First-principles data

P-6m2 MoP(10-10) on C2/m MgV2O6(001) by r2SCAN+rVV10 (remark: this method failed a lab check: work of separation) => work of separation 0.588 J/m²
Au (111) on MgTiO3 (0001) by r2SCAN+rVV10 (remark: this method failed a lab check: work of separation) => work of separation 0.851 J/m²
I4/mcm TiSb2(112) on R-3m Pt3Te4(0001) by r2SCAN+rVV10 => work of separation 0.724 J/m², shortest distance across 2.85 Å, contact potential -0.263 eV
Ta (100) on tetragonal HfO2 (001) by r2SCAN+rVV10 (remark: this method failed a lab check: work of separation) => work of separation 2.43 J/m²
BiSe2 (100) on CaB2O4 (001) by r2SCAN+rVV10 => work of separation 0.394 J/m², shortest distance across 2.39 Å, interface dipole 0.617 eV
AlAs (100) on ZnP2 (001) by r2SCAN+rVV10 => work of separation 0.668 J/m², shortest distance across 2.34 Å, interface dipole 0.802 eV
Fm-3m Cu(111) on Fm-3m Co(111) by r2SCAN+rVV10 => work of separation 4.19 J/m², shortest distance across 2.53 Å, contact potential -0.190 eV
SnO2 (100) on Si (111), fit 3 by r2SCAN+rVV10 => work of separation 2.85 J/m², shortest distance across 1.64 Å, interface dipole 1.08 eV